Computed values

Compound; Case; Functional; TS distance between the H and O atoms that become bonded [angstrom]; Transition-state interatomic distance of the Al–O bond broken in the reaction [angstrom]; Lower bound on the imaginary vibrational wavenumber of the transition state [1/cm]
OH-terminated α-cristobalite SiO2(101), 4.9 single SiOH/nm²; "reaction O-AlMe(OiPr)* + H → O-AlMe* + iPrOH (ligand's removal by a hydrogen atom; following O-H* + AlMe2(OiPr) → O-AlMe(OiPr)* + CH4; the grafted Al is bonded to one O and one OH of the surface), 1.63 nm² surface cell"; r²SCAN+rVV10; 1.02; 2.22; 88